Compound & System & Functional & Result \\
\hline
β-Si$_3$N$_4$(0001) terminated with 6.0 NH$_2$ and 6.0 NH groups per nm² & reaction N-SiH2(NHtBu)* + NH2 → N-SiH2(NH2)* + NHtBu (ligand's substitution by a radical; following N-H* + SiH2(NHtBu)2 → N-SiH2(NHtBu)* + tBuNH2; the grafted Si is bonded to one NH of the surface), 1.50 nm² cell & r2SCAN+rVV10 & bond distance of the new Si-N bond in the product state 1.73 angstrom \\
hydroxylated α-cristobalite SiO$_2$(101) (single silanols, 4.9 OH/nm²) & reaction O-Si(SiCl3)Cl2* + NH3 → O-SiCl2(NH2)* + SiHCl3 (co-reactant's ligand exchange; following O-H* + Si2Cl6 → O-Si(SiCl3)Cl2* + HCl; the grafted Si is bonded to one O of the surface; SiCl3 = trichlorosilyl), 1.63 nm² cell & r2SCAN+rVV10 & final-state Si–N bond length (new bond) 1.68 angstrom \\